DFT results

r2SCAN on r2SCAN+rVV10 geometries run on α-quartz SiO₂(101̄0) bearing 7.6 vicinal Si-OH per nm², C atom (in C2H8N, which has no bond to the surface; bonded to 3 H and N; one of 2 alike) of reacted HNMe2 (turned into C2H8N (with H from the slab, with no bond to the surface)), adsorbed at a surface density of 0.76 × 10¹⁴ per cm² (remark: other products may be lower) finished: C Bader charge (ground state) = 0.30 e, QTAIM charge of C in the presence of the core hole, including the hole's charge = -0.77 e, extra electrons in the adsorbate's Bader volumes with the core hole relative to the ground state (overestimate of charge transfer) = 0.08, peak-to-peak variation of the initial-state carbon 1s shift among like atoms = 0.05 eV
r2SCAN on r2SCAN+rVV10 geometries run on hydrogen-passivated Si(110) surface with one H per outermost Si atom, C atom (in C5H3F6O2; bonded to H and 2 C) of reacted hexafluoroacetylacetone (enol) (turned into C5H3F6O2 (with H from the slab, on Si)), adsorbed at a surface density of 0.80 × 10¹⁴ per cm² (remark: other products may be lower) finished: C Bader charge (ground state) = 0.06 e, QTAIM charge of C in the presence of the core hole, including the hole's charge = -1.21 e, extra electrons in the adsorbate's Bader volumes with the core hole relative to the ground state (overestimate of charge transfer) = 0.11